First-principles data

When a silicon dangling bond back-bonded to three carbon atoms near the interface of SiO₂ with the (112̄0) face of 4H-SiC (0.8 Å into the 4H-SiC from interface 1, total charge 0, reaction: Si-H + H2O → Si-OH + H2) is calculated with HISS (remark: one path at one site in one model; more than one step, with one saddle converged; the reactants have a lower arrangement; not checked against measurements), the activation energy of the forward reaction is 1.75 eV.